AsTaO4 in I4_1/a, #88 / MACE-MPA-0+D3(BJ) (machine-learned potential) / mean atomic volume 10.8 Å³ per atom
NiPtSi4 in R-3m, #166 / PBEsol / density of electronic states g(E) within roughly 0.2 eV on either side of the Fermi level 0.315 states/eV per atom / direction-averaged Drude plasma frequency 5.318 eV / ab-plane unscreened plasma frequency 5.511 eV / c-axis Drude plasma frequency 4.909 eV / bulk resistivity × MFP, directional mean 12.92 10⁻¹⁶ Ω m² / (ρλ)_ab 11.70 10⁻¹⁶ Ω m²